First-principles data

hydroxylated monoclinic HfO2(001), with 7.6 bridging OH per nm², reaction O-H* + ZrCp(NMe2)3 → O-Zr(C5H5)(NMe2)2* + HNMe2 (first ligand exchange), 1.06 nm² cell
functional: RPBE//r2SCAN+rVV10
remark: not checked against measurements
adsorption energy before reaction (negative if bound): 2.13 eV
reaction energy (from the separated reactants to the separated products): 0.53 eV
reaction energy (from the separated reactants to the separated products, at the best site found): 0.52 eV
reaction energy (from the separated reactants to the adsorbed products, before desorption): 0.74 eV

wurtzite AlN with Y on 33.3% of the cation sites, (0001) film at -1% biaxial strain, one quasi-random Al32Y16N48 cell
functional: PBEsol
remark: not checked against measurements
static permittivity perpendicular to c (at fixed strain): 10.84
static permittivity along c (at fixed strain): 13.88

InPdY (P-62m), r2SCAN structure
functional: LAK
product ρλ of resistivity and mean free path (constant mean free path, along a): 26.0 ×10⁻¹⁶ Ω m²
product ρλ of resistivity and mean free path (constant mean free path, along c): 9.82 ×10⁻¹⁶ Ω m²
product ρλ of resistivity and mean free path (constant mean free path, from the conductivity's mean over directions): 16.8 ×10⁻¹⁶ Ω m²

elementary step Al(CH3)3Br* + * → Al(CH3)3* + Br* on Mo(110)
functional: harmonic transition-state theory on RPBE//rev-vdW-DF2
remark: the path may rise further; only an estimate, as no saddle converged; further bonds break past the saddle
log10 of the backward rate constant in s⁻¹ (300 °C, per site at unit coverages): 7.0

AlN (0001) surface, 2×2, Al adatoms, otherwise adsorbate-free, reaction C3H8(g) → CH(CH3)2* + H* (dissociative adsorption; CH(CH3)2 goes to the Al rest atom and H to the Al adatom) at an adatom and the nearest rest atom (bare Al and bare Al), 1.00 nm² cell
functional: r2SCAN+rVV10
zero-point correction to the activation barrier (from the adsorbed state): -0.20 eV
zero-point correction to the transition-state energy (relative to the separated reactants): -0.19 eV
zero-point correction to the adsorption energy before reaction: 0.01 eV
zero-point correction to the reaction energy (from the separated reactants to the product): -0.09 eV

low-density amorphous InGaZnO4 (5.24 g/cm³), O atom (bonded to 1 In and 3 Zn at 1.88 to 2.17 Å), defect-free, quenched sample 1
functional: LAK on r2SCAN geometries
remark: such values missed their lab check; a learned potential made the glass
quadrupole coupling C_Q of ¹⁷O: 1.34 MHz

dissociation of adsorbed Al(CH3CH(CH2)CH3)(Cp) into adsorbed Al(CH3CH(CH2)CH3) and adsorbed Cp on the Al/Sc-terminated Al3Sc(111) surface
functional: optB88-vdW//rev-vdW-DF2
remark: the same calculation in rev-vdW-DF2 missed its lab check
activation barrier from the adsorbed reactant: 0.18 eV

low quartz (silicon dioxide), silicon–oxygen divacancy (V(Si)–V(O)), net spin 1 μB at charge -1 and 0 μB at charge -2
functional: DD-r2SCAN
remark: it has rearranged away from the named sites
mass-weighted displacement ΔQ between the charge states (-1/-2): 2.72 amu^½ Å
largest displacement of an atom between the charge states (-1/-2): 0.34 Å